Calculated properties

MACE-MPA-0 (machine-learned potential) gives trigonal Cl6 Mg2 Pb1 (P-31m) a lowest zone-centre optic mode frequency (negative when imaginary) of 43.11 cm⁻¹.

PBEsol predicts that tetragonal Cu1 In2 Mn1 Pt2 Ti2 (P-4m2) has a lowest zone-centre optic mode frequency (negative when imaginary) of 34.42 cm⁻¹.

PET-MAD-S 1.6+D3(BJ) (machine-learned potential) predicts that monoclinic F8 Sn1 Sr2 (C2/m) has a lowest zone-centre optic mode frequency (negative when imaginary) of 90.19 cm⁻¹.

vdW-DF-cx gives tetragonal Ge1 Si7 (P-4m2) a lowest zone-centre optic mode frequency (negative when imaginary) of 96.48 cm⁻¹.